First-principles data

At the rVV10 level, LiSr<sub>2</sub>AgO<sub>4</sub> (#123) (+3% uniaxial deformation along [001], cell otherwise fixed) shows a lowest q = 0 optical phonon frequency ν<sub>opt</sub> (minus sign if imaginary) of 84.96 1/cm.

According to SevenNet-0 (machine-learned potential), CuAuAgIn (#131) has a lowest q = 0 optical phonon frequency ν<sub>opt</sub> (minus sign if imaginary) of 34.13 1/cm.

According to MACE-MPA-0 (machine-learned potential), CaAuZn<sub>2</sub>Si (#107) has an incompressibility of 71 GPa.

At the r²SCAN+rVV10 level, Tl3InF4 (I4mm) (remark: doubtful: the cell and its end members may not have kept one structure) shows an alloy formation enthalpy from the P4/nmm parent compounds TlF and InF of -6.128 meV/atom.